LDA gives ScAlN2 (P-6m2) (on the lattice of InAlN2) (remark: without LO-TO splitting) a highest phonon wavenumber at q = 0 (without LO–TO splitting) of 641 cm⁻¹.
LDA predicts that Ag2Cu2Al (Immm, no. 71) (remark: doubtful: it includes the strain energy of another functional's geometry) has a formation energy from the elements of -0.01 eV/atom.
PET-MAD-S 1.6 (machine-learned potential) gives Ga3NAsSb (P3m1, no. 156) a formation energy from the elements of -0.05 eV/atom.
revTPSS gives Y2Sc5InN8 (Cmmm, no. 65) (+1.5% shear strain between [010] and [001]) a calculated minimum direct band gap of 0.433 eV.
PBEsol gives Si4C (Imma) a formation energy from the elements of 0.49 eV/atom.
PBEsol gives Cu3Bi2PS6 (P-3m1, no. 164) a formation energy from the elements of -0.19 eV/atom.
PBEsol gives MgZnSnO4 (Imma, no. 74) (remark: doubtful) a static εr of 12.2.
PBE predicts that ordered Mg0.5Zn0.5F2 (Cmmm, no. 65) has a Voigt–Reuss–Hill shear modulus of 40.92 GPa and a Hill-averaged Young's modulus of 107.5 GPa.
RPBE gives a sheet of Pt3SeS5 (+2.25% biaxial strain in its plane) (remark: doubtful) a VBM depth below vacuum of 6.08 eV.
PBE gives In3GaP2As2 (Cm, no. 8) (-0.8% biaxial strain in the (010) plane) a unit-cell parameter a of 13.85 angstrom, a b lattice parameter of 4.227 angstrom, a unit cell dimension c of 7.264 angstrom, a density ρ of 4.963 g/cm^3, a mean nearest-neighbour (NN) spacing of 2.512 angstrom and a minimum first-shell distance around As of 2.504 angstrom.
PBE gives AlB2Sb3 (Cmc21, no. 36) (at 16 GPa) a mean density of states in a window of roughly ±0.4 eV centred on EF of 0.120 states/eV per atom.
LDA predicts that LaY (P-6m2) (at 2 GPa) has a calculated band gap of 0.00 eV. In the lab, LaY (phase not stated) at ambient pressure shows a band gap of 0 eV (a metal, no gap).